r2SCAN+rVV10 predicts that Sb(0001) on CaF2(110) (fluorite structure) (remark: this method failed a lab check: a work of adhesion's change between two substrates) has a work of separation of 0.27 J/m², a work of adhesion (at most twice the metal's surface energy) of 0.27 J/m² and a contact angle of 97 degrees. r2SCAN+rVV10 gives Au(001)/Pb-ended PbTiO<sub>3</sub>(100) (tetragonal perovskite structure) (remark: this method failed a lab check: a work of adhesion's change between two substrates) a work of separation of 0.75 J/m², a work of adhesion (at most twice the metal's surface energy) of 0.75 J/m² and a contact angle of 117 degrees. r2SCAN+rVV10 gives Ir(111)/AlF<sub>3</sub>(10−10) (rhombohedral trifluoride structure) (remark: this method failed a lab check: a work of adhesion's change between two substrates) a work of separation of 0.23 J/m², a work of adhesion (at most twice the metal's surface energy) of 0.23 J/m² and a contact angle of 157 degrees. r2SCAN+rVV10 predicts that the Pm-3m Ca<sub>3</sub>PN(100)/Fm-3m RbCl(100) interface has a work of separation of 0.43 J/m², a shortest distance across of 2.87 Å and an interface dipole of 0.99 eV.